Simulation summary

B4C (space group Cm, No. 8), point defect Si_i, under the most favourable growth conditions for the dopant, Δμ_Si = -0.08 eV relative to the elemental phase; r2SCAN with HSE06 band edges (remark: a lower state may be missing; not checked against measurements); charge-state +1 formation energy (EF at the VB maximum): 5.64 eV; charge-state -1 formation energy (EF at the VB maximum): 8.43 eV
WF6_ads + BH2_ads → WF5_ads + BH2F_ads over W(110); harmonic transition-state theory on r2SCAN+rVV10//rev-vdW-DF2 (remark: the same calculation in rev-vdW-DF2 missed its lab check on barriers; an adsorbed state has a lower form, perhaps behind a barrier; the path may rise further; only an estimate, as no saddle converged; further bonds break past the saddle); log10 of the forward rate constant in site⁻¹ s⁻¹ at 200 °C and unit coverages: 7.0; log10 of the forward rate constant in site⁻¹ s⁻¹ at 300 °C and unit coverages: 7.8; log10 of the forward rate constant in site⁻¹ s⁻¹ at 400 °C and unit coverages: 8.4
methylated a-SiO2 slab modeling SiOCH, bearing 2.8 Si-CH3 groups and 1.4 OH groups per nm², reaction CoCp(CO)2 → Co(C5H5)(CO)* + CO (CoCp(CO)2 = dicarbonyl(cyclopentadienyl)cobalt) at a full inhibitor layer of bis(dimethylamino)dimethylsilane (bound by SiMe2(NMe2)2 + H* → SiC4H12N* + C2H7N; 0.7 per nm²), lateral cell area 1.45 nm², under 10 Pa of gas; transition-state theory on r2SCAN+rVV10 (remark: not checked against measurements; one patch of a glass that a learned potential made; the slab may have a lower form; with estimated vibrations); lg(r_net / s⁻¹) per site, competing pathways excluded, T = 150 °C: -24.4; lg(r_net / s⁻¹) per site, competing pathways excluded, T = 250 °C: -19.9; lg(r_net / s⁻¹) per site, competing pathways excluded, T = 350 °C: -16.8
tetragonal (P42/nmc) HfO2 co-doped with 3.12 at.% Y and 3.12 at.% Nb (cation basis), fully relaxed Hf30YNbO64 supercell, one special quasi-random structure; PBEsol (remark: not checked against measurements); one third of the trace of the optical dielectric tensor: 5.21